{"compound": "Rh-Pd-Cu-In compound RhPdCuIn", "space_group": "No. 216", "method": "DFT-r2SCAN", "states at the Fermi level [per eV per atom]": 0.19}
{"compound": "KPuMo2O8", "space_group": "P-3m1", "method": "DFT-r2SCAN", "mean electron mass [electron masses]": 5.90}
{"compound": "Mg-Ir-In compound Mg4Ir2In5", "space_group": "No. 10", "method": "DFT-r2SCAN", "reflectance (450 nm) [%]": 65, "reflectance (550 nm) [%]": 71, "reflectance (633 nm) [%]": 72, "reflectance (650 nm) [%]": 72}
{"compound": "Pd-In-Sn compound Pd8InSn2", "space_group": "No. 12", "method": "DFT-r2SCAN", "interband ε2 (3 eV)": 9.8, "interband ε2 (5 eV)": 6.1}
{"compound": "LiPbWF8", "space_group": "I-4", "method": "r2SCAN+U", "electron density of states mass [m_e]": 3.9, "effective density of conduction states at 300 K [per cm³]": 1.9e+20, "distance to the next conduction band of its spin [eV]": 1.23, "distance to the conduction bottom of the other spin [eV]": 0.49, "hole mass [m_e]": 3.0, "hole density of states mass [m_e]": 2.5}
{"compound": "BaSrAs3", "space_group": "Cmmm", "method": "r2SCAN+rVV10", "energy of formation [eV per atom]": -1.01}
{"compound": "Mg4VPd15", "space_group": "P4/mmm", "method": "DFT-r2SCAN", "field gradient Vzz (V) [×10²¹ V/m²]": 0.18, "field gradient's asymmetry (V)": 0.00, "quadrupole coupling size (V) [MHz]": 0.227, "highest NQR line (V) [MHz]": 0.049}
{"compound": "Mo-Fe-Co compound MoFeCo6", "space_group": "No. 123", "method": "DFT-r2SCAN", "interband ε2 (0.5 eV)": 61, "interband ε2 (0.75 eV)": 59, "interband ε2 (1 eV)": 55, "interband ε2 (1.25 eV)": 63, "interband ε2 (1.5 eV)": 58, "interband ε2 (2 eV)": 39}
{"compound": "Ag-Bi compound Ag5Bi", "space_group": "No. 65", "method": "DFT-r2SCAN", "reflectance (450 nm) [%]": 62, "reflectance (550 nm) [%]": 67, "reflectance (633 nm) [%]": 71, "reflectance (650 nm) [%]": 71}
{"compound": "LaSnSbO6", "space_group": "No. 149", "method": "DFT-r2SCAN", "bulk modulus [GPa]": 140}
{"compound": "CsLiO", "space_group": "Cmce", "method": "r2SCAN+rVV10 shifted to the HSE06 gap", "refractive index at long wavelengths": 1.85, "electronic permittivity": 3.41, "refractive index at 589 nm": 1.90, "birefringence at long wavelengths": 0.113, "birefringence at 589 nm": 0.130, "Abbe number": 22}
{"compound": "Mn-Zn-Ga compound Mn4ZnGa3", "space_group": "No. 47", "method": "DFT-r2SCAN", "electrons per atom (filled shells, Mn 3d)": 5.7, "band centre from the Fermi level (filled shells, Mn 3d) [eV]": -2.54, "electrons per atom (filled shells, Zn 3d)": 9.9, "band centre from the Fermi level (filled shells, Zn 3d) [eV]": -7.48, "electrons per atom (filled shells, Ga 4s)": 1.2, "band centre from the Fermi level (filled shells, Ga 4s) [eV]": -7.06}
{"compound": "Tl2MnSnI6 (thallium manganese tin iodide)", "space_group": "No. 146", "method": "r2SCAN+U+rVV10", "energy of formation [eV per atom]": -0.65}
{"compound": "Hf5P6 (hafnium phosphide)", "space_group": "No. 12", "method": "DFT-r2SCAN", "reflectance (450 nm) [%]": 38, "reflectance (550 nm) [%]": 36, "reflectance (633 nm) [%]": 38, "reflectance (650 nm) [%]": 39}
{"compound": "GaAlS3 (gallium aluminum sulfide)", "space_group": "No. 12", "method": "r2SCAN+rVV10 shifted to the HSE06 gap", "refractive index at 589 nm (at 26° from a)": 2.35, "refractive index at 589 nm (along b)": 2.47, "refractive index at 589 nm (at 31° from c)": 2.50}
{"compound": "CdInGaTe2Se2", "space_group": "C2", "method": "r2SCAN+rVV10", "energy of formation [eV per atom]": -0.58}